Within DFT-PBEsol, the (11-20) surface of Ga2Al3As5 (space group R3m) (8.1 Å film) (remark: doubtful: it includes the strain energy of another functional's geometry) is found to have a γ_surf of 0.8 J m⁻².
Within MACE-MPA-0 (machine-learned potential), NaSrPbLaTi4O12 (space group P-42m) is found to have a heat of formation of -3.0 eV per atom.
Si(Ga) in Al1 Cu2 Ga1 O4 (space group P3̄m1, trigonal) (substituted fraction x = 1/4) was studied in DFT-PBEsol, where its a equals 2.889 Å, its length of lattice vector c equals 11.45 Å, its mean distance between the dopant and its 6 nearest neighbours equals 1.824 Å and its relative change in volume per atom equals -0.805 %.
a (112̄0)-oriented alpha-GeTe surface (4.2 Å thick) was studied in PET-OMAD-S (machine-learned potential), where its γ_surf equals 0.3 J m⁻².